{"formula": "(0 1 0) MgNiIn surface", "sg": "Pnma, #62", "case": "6.4-Å-thick slab", "xc": "r²SCAN", "remark": "doubtful", "density of states within about 0.2 eV of the Fermi level [states/eV per atom]": 0.696}
{"formula": "CaPtSn", "sg": "P6̄2m, #189", "xc": "PBEsol", "density of states within about 0.2 eV of the Fermi level [states/eV per atom]": 0.444}
{"formula": "BaMg2Ge2", "sg": "I4/mmm", "xc": "LDA", "density of states within about 0.2 eV of the Fermi level [states/eV per atom]": 0.333}
{"formula": "LaIrPtSi₂", "sg": "P4/nmm, #129", "xc": "N12-SX", "density of states within about 0.2 eV of the Fermi level [states/eV per atom]": 0.236}
{"formula": "CaFePN", "sg": "P4/nmm, #129", "xc": "r2SCAN+SOC", "density of states within about 0.2 eV of the Fermi level [states/eV per atom]": 0.268}
{"formula": "Hf4GePN2", "sg": "P-6m2", "case": "(11-20) surface, 8.2 Å film", "xc": "LDA", "density of states within about 0.2 eV of the Fermi level [states/eV per atom]": 0.501}
{"formula": "(1 1 0) HfAuCuIn surface", "sg": "F4̄3m, #216", "case": "6.9-Å-thick slab", "xc": "HSE06", "density of states within about 0.2 eV of the Fermi level [states/eV per atom]": 0.540}
{"formula": "HfIn2", "sg": "Cmmm", "case": "(010) surface, 6.7 Å film", "xc": "rMS-RPBEl", "remark": "doubtful", "density of states within about 0.2 eV of the Fermi level [states/eV per atom]": 0.500}